DFT (r2SCAN) run on reduced-density amorphous InGaZnO4 (ρ = 5.53 g cm⁻³), In atom (bonded to 6 O; 3.50 Å from the defect) at an O vacancy (charge 0; the missing O was bonded to 3 In and 1 Ga; nearest metals In at 1.7 Å, Ga at 1.8 Å, In at 2.4 Å, In at 2.6 Å and Zn at 3.3 Å) (remark: not checked against measurements; a learned potential made the glass; with the core hole its sign may differ) finished: initial-state In 1s binding-energy shift (relative to its element's mean in the defect-free film) = 0.01 eV, initial-state In 1s binding-energy shift (relative to the same atom without the defect) = 0.12 eV